Computed values

BaN₄ZnZr₂ in Cmcm, no. 63 by r2SCAN+SOC (remark: The undoped crystal's own electrons and holes change the coefficient by 10 μV/K or more up to 10¹⁹ per cm³ at 900 K, and the second set's often at heavier doping and lower temperature too. Those values hang on the gap, and on giving electrons and holes the same relaxation time. r2SCAN usually makes a gap too narrow. HSE06 gives these bands a gap of 1.49 eV) => undoped a-axis Seebeck coefficient at 600 K -502 μV K⁻¹, undoped a-axis Seebeck coefficient at 900 K -360 μV K⁻¹, thermoelectric power of the undoped crystal parallel to the b axis at 600 K -529 μV K⁻¹, thermoelectric power of the undoped crystal parallel to the b axis at 900 K -394 μV K⁻¹, thermopower S (undoped, c direction, 600 K) -113 μV K⁻¹, thermopower S (undoped, c direction, 900 K) -144 μV K⁻¹